Computed values

A Ge atom occupying a P lattice site (site 2 of 4) in a sheet of silicon diphosphide (SiP2) (1 in 32) was studied in DFT-PBEsol, where its E_vac − E_CBM equals 5.02 eV.